RbFeBr2F (space group I4/mmm, #139) by DFT (r2SCAN) -> magnetic moment 0.00 μB per atom
Li2LuYO4 (space group Pc, #7) by hybrid DFT (HSE06) -> magnetic moment 0.00 μB per atom